First-principles data

formula & method & remark & energy change on moving from the terrace to the foot of the step [eV] \\
\hline
a single Bi adatom at a close-packed step of W(110) & PBEsol & - & -0.383 \\
one adsorbed antimony atom at a step with a triangular microfacet (B type) on the (111) surface of iridium & PBEsol & - & -0.697 \\
a single Au adatom at a B step (with a triangular microfacet) of Zr(0001) & PBEsol & - & -0.315 \\
one adsorbed aluminum atom at a step with a triangular microfacet (B type) on the (111) surface of silver & r2SCAN+rVV10 & the adatom is metastable, as it's lower once it enters or rearranges the surface & -0.737 \\
single Ta adatom at an A step (with a square microfacet) of Pt(111) & RPBE & the adatom is metastable, as it's lower once it enters or rearranges the surface & -1.544 \\
single Ti adatom at a close-packed step on the Al(100) surface & PBEsol & the adatom is metastable, as it's lower once it enters or rearranges the surface & -0.621 \\
a single Ti adatom at a close-packed step of V(110) & r2SCAN+rVV10 & - & -0.531 \\
single Al adatom at an A step (with a square microfacet) of Co(0001) & r2SCAN+rVV10 & - & -0.730 \\
single W adatom at a close-packed step on the Rh(100) surface & RPBE & the adatom is metastable, as it's lower once it enters or rearranges the surface & -0.338 \\
a single Sb adatom at a B step (with a triangular microfacet) of Pd(111) & r2SCAN+rVV10 & the slab's magnetism may be an artefact & -0.971 \\